Computed values

Compound, Symmetry, Case, Method, Remark, Result
tetragonal intermetallic Re2Al, I4/mmm, V_ReV_Al, DFT-PBEsol, the same calculation in r2SCAN missed its lab check on diffusion in compounds, effective defect formation energy in the stoichiometric compound at 300 °C 5.62 eV
adatom of aluminum on the Al-terminated (111) facet of RuAl in the CsCl structure, -, "most stable termination, unreconstructed", DFT-PBEsol, not checked against measurements; this ideal face wouldn't be stable in equilibrium; uses lower magnetic states in which it wasn't relaxed, 300 °C effective formation energy referred to the bulk crystal at stoichiometry -0.19 eV
cubic intermetallic Al2La, Fd-3m, aluminum self-interstitial, DFT-PBEsol, not checked against measurements, effective defect formation energy in the stoichiometric compound at 300 °C 3.28 eV
the Si vacancy on Si-terminated C49 TiSi2(110), -, top atoms shifted to the lowest form found in the cut's own cell, RPBE, not checked against measurements; uses lower magnetic states in which it wasn't relaxed; this form of the face wouldn't be stable in equilibrium, 300 °C effective formation energy referred to the bulk crystal at stoichiometry -0.17 eV
tetragonal pentatungsten trisilicide (W5Si3), I4/mcm, tungsten vacancy defect, DFT-r2SCAN, this method missed its lab check on diffusion in compounds, effective defect formation energy in the stoichiometric compound at 300 °C 0.50 eV
orthorhombic palladium monosilicide (PdSi), Pnma, V_PdV_Si, DFT-r2SCAN, this method missed its lab check on diffusion in compounds, effective defect formation energy in the stoichiometric compound at 300 °C 1.49 eV
the Si adatom on Pd/Si-terminated Fe2P-type Pd2Si(0001), -, "ideal cut, lowest-energy termination", DFT-PBEsol, "not checked against measurements; the crystal distorts easily, so it may depend on the cell", 300 °C effective formation energy referred to the bulk crystal at stoichiometry 0.78 eV
Ta_ad on Si/Ta-terminated Ta2Si(110) (CuAl2 prototype), -, "most stable termination, unreconstructed", RPBE, not checked against measurements; its lowest form is Ta on Si's site plus Si adatom; this ideal face wouldn't be stable in equilibrium, 300 °C effective formation energy referred to the bulk crystal at stoichiometry 1.40 eV